Simulation summary

At the DFT (PBEsol) level, RuIrGeSi in P4mm shows a volume of 13.4 Å³ per atom. According to PBE+D3(BJ), In₃GaTe₄ in P3m1 has a density of 5.685 g/cm³, a mean distance to the nearest neighbour of 2.761 Å, a lattice constant a of 4.261 Å, a lattice constant c of 34.36 Å and a mean distance from the Te site to its 3 nearest neighbours of 2.819 Å.